First-principles data

reaction Ir(MeCp)(chd)* + O* → Ir(MeCp)* + cyclo[CH(O)CHCH2CH2CHCH]* on Ir(100), chd: 1,3-cyclohexadiene; optB88-vdW//rev-vdW-DF2 (remark: the same calculation in rev-vdW-DF2 missed its lab check; an adsorbate's ring lies on the surface, and has nearly left its metal; the path may rise further; the barrier may be far too high, as the path may not begin at the reactant's lowest pose; only an estimate, as no saddle converged); activation barrier from reactants adsorbed at infinite separation 1.36 eV